Calculated properties

Task: estimate the r²SCAN+rVV10 result for Pb$_{2}$GeS$_{4}$ (P2$_{1}$/c, #14).
Answer: incompressibility 28 GPa

Task: estimate the DFT-r2SCAN result for LaY$_{3}$B$_{24}$ (P4/mmm, #123).
Answer: minimum B–B interatomic distance 1.63 Å, distance between the nearest yttrium and boron atoms 2.96 Å and distance between the nearest lanthanum and boron atoms 3.02 Å

Q: What does r²SCAN+rVV10 give for ordered Cs$_{1.5}$Rb$_{0.5}$TlBr$_{3}$ (C2/m, #12)?
A: The DOS effective mass m$_{d}$* of the conduction band is 0.63 mₑ, the N$_{C}$ (300 K) is 1.2e+19 cm^-3, the spacing of the two lowest CBs is 0.98 eV, the hole effective mass m$_{p}$* is 4.3 mₑ, the DOS effective mass m*$_{DOS}$ (holes) is 6.4 mₑ and the N$_{v}$ at 300 K is 4e+20 cm^-3.

Q: What does DFT-r2SCAN give for Y$_{2}$ScAu$_{2}$ (P4/mbm, #127)?
A: The magnetization is 0.14 T and the degree of spin polarisation at the Fermi energy is 7 %.

Task: estimate the DFT-r2SCAN result for CaMg$_{2}$Cu$_{2}$Sn$_{2}$ (R$\bar{3}$m, #166).
Answer: maximum ρλ over the transport axes 33.7 ×10⁻¹⁶ Ω m²

Q: What does r²SCAN+U give for Cs$_{2}$UOBr$_{5}$ (I4mm, #107)?
A: The DOS effective mass m$_{d}$* of the conduction band is 28 mₑ, the N$_{C}$ (300 K) is 3.7e+21 cm^-3, the energy offset of the next same-spin conduction band is 0.00 eV, the DOS effective mass m*$_{DOS}$ (holes) is 24 mₑ, the N$_{v}$ at 300 K is 2.9e+21 cm^-3 and the ΔE to next VB (same spin) is 0.50 eV.

Q: What does DFT-r2SCAN give for Mn$_{6}$AlGe (P4/mmm, #123)?
A: The reflectance at 450 nm is 47 %, the reflectance at 550 nm is 50 %, the reflectance at 633 nm is 53 % and the reflectance at 650 nm is 53 %.

Task: estimate the DFT-r2SCAN result for HfRuPt$_{2}$ (P4/mmm, #123).
Answer: heat of formation -0.9 eV/atom

Q: What does DFT-r2SCAN give for VW4Ir5 (P4/mmm)?
A: The incompressibility is 343 GPa.

Q: What does r²SCAN+rVV10 give for ZrS2Br2 (P-1)?
A: The intralayer electron effective mass is 5.5 mₑ, the DOS effective mass m$_{d}$* of the conduction band is 6.4 mₑ, the N$_{C}$ (300 K) is 4.1e+20 cm^-3, the spacing of the two lowest CBs is 0.86 eV, the hole effective mass m$_{p}$* is 2.0 mₑ and the m$_{h}$* (∥ layers) is 2.4 mₑ.

Q: What does DFT-r2SCAN give for Sr2PdIn2 (C2/m)?
A: The electronic DOS at the Fermi energy is 0.53 per eV per atom.

Q: What does DFT-r2SCAN give for Ca6Au5P (Immm)?
A: The electronic DOS at the Fermi energy is 0.41 per eV per atom.